Calculated properties

PBEsol run on orthorhombic NbRh5 [Cmmm], biaxial ε_∥ = -2.4%, (010) plane finished: calculated band gap = 0.00 eV
LDA run on rutile SnO2 [P42/mnm] finished: calculated band gap = 1.02 eV [observed: band gap = 3.6 eV (tetragonal)]
B1WC run on cubic Be4FeSn [F-43m] finished: calculated band gap = 1.09 eV
AK13 run on orthorhombic FrKMnF5 [Pmmm], +3.6% shear deformation between [001] and [100] finished: calculated band gap = 1.47 eV
HISS+SOC run on cubic C4H6AuF6N2P [Pa-3], uniaxial [110] strain of +2% (remark: doubtful: the cells may differ in a second way, such as a distortion that only some of them made, so their differences needn't come from the stated change) finished: calculated band gap = 6.06 eV
B1WC run on elpasolite Cs2NaInF6 finished: calculated band gap = 7.50 eV
PBEsol run on cubic Cs2TlAlCl6 [Fm-3m], biaxial ε_∥ = -0.75%, (111) plane finished: calculated band gap = 3.55 eV
EV93 run on Sr3CoZnO6 [R-3c], spins alternating (0001) planes finished: calculated band gap = 0.00 eV
B3PW91 run on rhombohedral Ga3AlAs3Sb [R3m], biaxial ε_∥ = +2.4%, (0001) plane finished: calculated band gap = 0.85 eV
mBEEF run on C34H20F4O2 [P-1], at 4.5 GPa finished: calculated band gap = 1.08 eV
HSE06 run on tetragonal Al8Sn [I4/mmm] finished: calculated band gap = 0.00 eV
HSE06 run on tetragonal RbCuMnTe2 [I-4m2], uniaxial [001] strain of +1.2% finished: calculated band gap = 1.77 eV
HISS run on tetragonal ScBi2O4Cl [P4/mmm] finished: calculated band gap = 3.13 eV
HISS run on Al3B3Sb4As2 [P3m1] finished: calculated band gap = 0.00 eV
LDA (VWN) run on tetragonal ZrHf4Co [P4/mmm], fixed ZrTi4Co cell finished: calculated band gap = 0.00 eV
HSE06 run on trigonal AsTe2 [P-3m1] finished: calculated band gap = 0.00 eV